First-principles data

We ran HSE06 on a substitutional Cr dopant in diamond cubic silicon (charge -1, spin 3/2, about C3v symmetry, nucleus: Cr with 4 Si at 2.43 Å, part of the defect and with the most spin) (remark: not checked against measurements) and found that its nuclear quadrupole coupling e²qQ/h of ⁵³Cr is 34.3 MHz and its η_EFG is 0.00.